First-principles data

Compound; Space group; Functional; Remark; net spin moment [μB per atom]
B1 P1 S4; P2_1, #4; r²SCAN+rVV10; -; 0.00
O5 Ti1 Tl2; C2/m, #12; HSE06; -; 0.00
As4 Ba3 Ni6 O24 V2; P1, #1; r²SCAN+U; -; 0.00
rock-salt ScS; Fm-3m, #225; r²SCAN+rVV10; -; 0.00
monoclinic ZnSiO3 pyroxene; -; r2SCAN; -; 0.00
Ca9Ni8FeO18; C2/m; r²SCAN+U; -; 0.00
Al1 C3 Lu3; Pnma, #62; r²SCANh; -; 0.00
Ge1 Li1 Pd4 Si1; P4/mmm, #123; r²SCAN+rVV10; -; 0.00
Ca1 La1 N3; I4_1md, #109; r2SCAN; -; 0.00
Cs2 Ge3 Li1 Sb1; P2_13, #198; r2SCAN; -; 0.00
Hg2 Ra9 Se9; Cmcm, #63; r²SCAN+rVV10; -; 0.00
CaBeGe; P4/nmm; r2SCAN; -; 0.00
As3 In1 O9; P-1, #2; r2SCAN; -; 0.00
kagome FeSn; P6/mmm; r2SCAN; -; 1.20
Nb1 Pt2; Immm, #71; r2SCAN; -; 0.00
Ag2 Re2 Ta1 Ti2; I4/mmm, #139; r2SCAN; -; 0.00
B2 O3; I-43d, #220; r2SCAN; -; 0.00
Cd16 In1 P1 Te31 Zn15; Cm, #8; HSEsol; -; 0.00
Gd3 Lu1 O16 Pa4; P-4m2, #115; r2SCAN; the magnetic order is undecided; 0.29
Hf18 Te17; P4mm, #99; r²SCAN+D3; -; 0.00
PrNiGe3; I4mm; LDA; 4f moments left out; 0.00
Sb1 Sc2 Si1; Cmcm, #63; r2SCAN; -; 0.00
Ni6 O9 Sc2; P-31m, #162; HSE06; -; 0.00
B1 O1 Ti3; Pmn2_1, #31; r2SCAN; -; 0.00